DFT results

We ran r2SCAN on Y2Mg3 (I4/mmm) and found that its root mean square Fermi velocity is 5.66 10⁵ m/s, its plasma frequency ω_p along a is 3.95 eV, its Drude plasma frequency for E ∥ b is 3.95 eV and its plasma frequency for light polarized along c is 2.90 eV.